Simulation summary

r²SCAN+rVV10 gives a Be substitutional on Si in zirconium silicate (I4₁/amd) (x_Be = 25%) a M_tot per cell of 2 Bohr magnetons and a largest local magnetic moment (spin contribution) of 0.352 Bohr magnetons.
WC gives a (1 0 0)-oriented Tl₂MgSiTe₄ surface (I4̄2m) (16.7 Å thin film) (remark: doubtful: it includes the strain energy of another functional's geometry) a surface energy σ of 0.18 J/m^2.
MVS gives Cl substituting for S in MgCu2SiSSe3 (Cm) (1 in 4) a M_tot per cell of 1 Bohr magnetons and a largest local magnetic moment (spin contribution) of 0.268 Bohr magnetons.
MACE-MPA-0 (machine-learned potential) predicts that ScCuOS (P4/nmm) has an average volume per atom of 13.4 Å³ per atom.
r2SCAN meta-GGA predicts that the (11-20) surface of CuPt-ordered Ga2PAs (R3m) (7.8 Å film) has an electron affinity of 4.00 eV.
HISS gives ordered SnS₀.₅Te₀.₅ (Pmc2₁) a calculated direct band gap of 1.063 eV.
r2SCAN meta-GGA gives a Pt substitutional on Ag (site 1 of 2) in AuAg₂Sn intermetallic (I4̄m2) (site fraction 1/16) a substitution energy of -0.57 eV.
OFR2 gives a neutral missing S atom in Sc₄MgC₂S (P6̄m2) (vs. pure elements, 32 atoms/cell) (remark: doubtful: it includes the strain energy of another functional's geometry) a formation energy of 4.49 eV.
DFT (PBEsol) predicts that the (11-20) surface of Ag6Al (R-3) (7.6 Å film) has a surface energy σ of 1.21 J/m^2.
r²SCAN+SOC predicts that a (1 0 1)-oriented BiBaS₂F surface (P4/nmm) (11.8 Å thin film) has an electron affinity of 3.89 eV.
optPBE-vdW predicts that a neutral missing Mn atom in Mn₂PtNi₅ intermetallic (Pbam) (vs. pure elements, 32 atoms/cell) (remark: doubtful: it includes the strain energy of another functional's geometry) has a formation energy of 1.61 eV.
HSEsol+SOC predicts that a neutral missing Zr atom in zirconium tantalum molybdenum carbide Zr₂Ta₂MoC₅ (C2/m) (30-atom simulation cell) has a density of states N(E) averaged over approximately E_F ± 0.4 eV of 0.225 states/eV per atom.
HSE06 hybrid DFT predicts that a slab cut parallel to the (001) plane of hafnium tin oxide HfSnO₄ (around 10 Å in thickness, indices relative to the ordered structure's axes, outermost O exchanged for S) has a calculated direct band gap of 2.012 eV.
r²SCAN+SOC gives a Ca substitutional on Nb in A15 Nb₃Si (site fraction 1/24) a density of states N(E) averaged over approximately E_F ± 0.4 eV of 0.911 states/eV per atom.
DFT-LDA predicts that a (0 1 0)-oriented CuPS surface (Pnma) (8.8 Å thin film) has a work function Φ of 5.19 eV.
N12 gives the bismuth ruthenium fluoride BiRuF₆ (R3̄) a largest local magnetic moment (spin contribution) of 0.829 Bohr magnetons.
r²SCAN+rVV10 predicts that a sheet of α-TiCl3 (R-3) (1 layer) has a largest local magnetic moment (spin contribution) of 0.905 Bohr magnetons.
DFT-LDA predicts that a Cu substitutional on Ni in δ-Ni₂Al₃ (site fraction 1/18) (remark: doubtful: it includes the strain energy of another functional's geometry) has a substitution energy of 0.87 eV.
DFT-LDA gives a Nb substitutional on Hf in HfCu₂ intermetallic (I4/mmm) (site fraction 1/9) a density of states N(E) averaged over approximately E_F ± 0.4 eV of 0.473 states/eV per atom.
HSE06 hybrid DFT gives a neutral Sc-on-La antisite in lanthanum yttrium scandium selenide La₃Y₃ScSe₈ (R3̄m) (30-atom simulation cell) a density of states N(E) averaged over approximately E_F ± 0.4 eV of 0.423 states/eV per atom.
vdW-DF-C09 gives a (112̄0)-oriented surface of rubidium lithium indium chloride RbLi₂InCl₆ (R3̄) (6.4 Å thin film) a calculated direct band gap of 3.232 eV.
HSE06+D3 gives a sheet of Re2SSe3 (P-1) (2 layers) an ionization potential (IP) of 5.79 eV.
DFT-LDA gives a Pb substitutional on In (site 2 of 3) in ordered In₀.₃₇₅Ga₀.₅Al₀.₁₂₅N (R3m) (site fraction 1/9) (remark: doubtful: it includes the strain energy of another functional's geometry) a substitution energy of 2.24 eV.
LDA+U gives Ge₂VF₈ (C2/m) a largest local magnetic moment (spin contribution) of 0.986 Bohr magnetons.
PBEsol+SOC predicts that a (1 0 1)-oriented manganese aluminum surface (P4/mmm) (6.4 Å thin film) has a surface energy σ of 2.02 J/m^2.
r2SCAN meta-GGA gives the (10-11) surface of Mo3N2 (R-3c) (6.2 Å film) a density of states N(E) averaged over approximately E_F ± 0.2 eV of 0.604 states/eV per atom.
SCAN+rVV10 gives ordered PbS₀.₈Se₀.₂ (I4/m) (remark: doubtful: it includes the strain energy of another functional's geometry) a heat of formation of -0.61 eV per atom.
r2SCAN meta-GGA gives In substituting for Mg in Mg2Fe3P (R-3m) (6.25% In) (remark: not the ground state) a density of states N(E) averaged over approximately E_F ± 0.4 eV of 0.600 states/eV per atom, a spin polarisation near the Fermi level of -39.36 %, a M_tot per cell of 45.49 Bohr magnetons and a largest local magnetic moment (spin contribution) of 2.147 Bohr magnetons.
r2SCAN meta-GGA predicts that Mo substituting for Mn in Mn2Ni5Si (Pbam) (1 in 8) has a density of states N(E) averaged over approximately E_F ± 0.4 eV of 0.476 states/eV per atom, a spin polarisation near the Fermi level of -5.01 %, a M_tot per cell of 38.4 Bohr magnetons and a largest local magnetic moment (spin contribution) of 3.766 Bohr magnetons.
optB88-vdW gives a Ti substitutional on Lu in lutetium oxide LuO₂ (C2/m) (site fraction 1/8) a M_tot per cell of 1 Bohr magnetons and a largest local magnetic moment (spin contribution) of 0.227 Bohr magnetons.
r²SCAN+D3(BJ) gives the hafnium molybdenum oxide HfMoO₅ (C2/c) an average volume per atom of 15.5 Å³ per atom.
vdW-DF-cx gives Ag₇InSn₂ intermetallic (C2/m) a density of states N(E) averaged over approximately E_F ± 0.4 eV of 0.305 states/eV per atom.